DFT results

| formula | space group | system | theory | remark | energy difference ΔE with respect to the Pmm2 arrangement having 17% dissimilar-atom pairs [meV per atom] |
|---|---|---|---|---|---|
| orthorhombic tantalum molybdenum nitride (TaMoN2) | Pmm2, No. 25 | Pmm2 site ordering, fraction of unlike pairs = 50% | DFT-LDA | doubtful: it includes the strain energy of another functional's geometry | -8.802 |